Simulation summary

Formula  Symmetry  System  Method  Remark  Result
WTaSe2Te2  P3m1  -  r2SCAN  doubtful: it includes the strain energy of another functional's geometry  ΔEf -0.48 eV atom⁻¹
Sc2BiFeO6  Cm, #8  -  PBEsol  -  ΔEf -2.25 eV atom⁻¹
BiSb3Te6  R3m, #160  -  LDA  -  V/N 31.4 Å^3/atom
ZrTi2N3  I4/mmm, #139  under uniaxial strain of -4.5% in the [100] direction  MACE-MPA-0 (machine-learned potential)  -  V/N 10.5 Å^3/atom